DFT results

wurtzite GaN in P63mc, As on Ga's site, neutral | HSE06 hybrid DFT | on-site force constant of As along the softest direction: 17.3 eV/Å² | middle eigenvalue of the on-site force-constant matrix of As: 17.3 eV/Å² | on-site force constant of As along the stiffest direction: 21.5 eV/Å²
BN in F-43m, cubic, arsenic on the boron site (As_B), charge state q = 0 | HSE06 hybrid DFT (remark: from a small supercell, whose images affect the defect strongly) | on-site force constant of As along the softest direction: 27.9 eV/Å² | middle eigenvalue of the on-site force-constant matrix of As: 45.3 eV/Å² | on-site force constant of As along the stiffest direction: 45.3 eV/Å²
zincblende AlP in F-43m, cubic, arsenic on the aluminum site (As_Al), q = +2 | GGA-PBEsol | direction-independent on-site spring constant k of arsenic: 12.4 eV/Å²
α-Ga2O3 in R-3c, rhombohedral, arsenic on the oxygen site (As_O), q = -1 | HSE06 hybrid DFT | on-site force constant of As along the softest direction: 14.2 eV/Å² | middle eigenvalue of the on-site force-constant matrix of As: 27.2 eV/Å² | on-site force constant of As along the stiffest direction: 34.2 eV/Å²
MgO in Fm-3m, As on O's site, charge -1 | HSE06 hybrid DFT | direction-independent on-site spring constant k of arsenic: 25.7 eV/Å²
α-Al2O3, arsenic on the oxygen site (As_O), +5 charge state, As relaxes to an interstitial-like position next to the vacated site | GGA-PBEsol (remark: its small supercell probably lowers the symmetry; rough, as an atom is too loosely held to be harmonic) | on-site force constant of As along the softest direction: 5.9 eV/Å² | middle eigenvalue of the on-site force-constant matrix of As: 31.7 eV/Å² | on-site force constant of As along the stiffest direction: 33.9 eV/Å²